DFT results

With r²SCAN with spin–orbit coupling, we obtain for Sr4SbAsO in I4mm a 900 K conductivity-to-relaxation-time ratio (undoped) of 0.0011 ×10¹⁸ per Ω m s.

Calculations on p-type carriers in hafnium diselenide (HfSe2) in R-3m with r²SCAN with spin–orbit coupling (remark: The undoped crystal's own electrons and holes change the coefficient by 10 μV/K or more up to 10¹⁸ per cm³ at 600 K and up to 10¹⁹ at 900 K, and the second set's often at heavier doping and lower temperature too. Those values hang on the gap, and on giving electrons and holes the same relaxation time. r2SCAN usually makes a gap too narrow. HSE06 gives these bands a gap of 0.83 eV) yield a (S²σ/τ)_max at room temperature subject to abs(S) ≥ 100 μV/K of 5.5 ×10¹⁰ W/(m K² s).